DFT results

| compound | system | functional | remark | result |
|---|---|---|---|---|
| an O vacancy with added N near the interface of amorphous Al2O3 on amorphous InGaZnO4 | 2.0 Å into the amorphous Al2O3 from interface 1 | HISS | one site in one model; a metastable level in HSE06; the defect moves or rebonds away from this site; includes a wider rearrangement of the stack; an unsure charge correction; the same calculation in HSE06 missed its lab check | +4/+3 trap level above the valence band edge of amorphous InGaZnO<sub>4</sub> 3.22 eV |
| O vacancy with added S near the amorphous SiO<sub>2</sub>/amorphous InGaZnO<sub>4</sub> interface | 3.3 Å into the amorphous InGaZnO4 from interface 1 | HSE | one site in one model; a metastable level; this method missed its lab check | +1/0 trap level above the valence band edge of amorphous InGaZnO<sub>4</sub> 1.17 eV |